Calculated properties

## tetragonal La-Y-In compound LaYIn6 (P4/mmm, #123), Zn substituting for In (ZnIn) (next to 8 In, 2 La and 2 Y), site fraction 1/24
LDA results
remark: doubtful: it includes the strain energy of another functional's geometry
substitution energy: 0.53 eV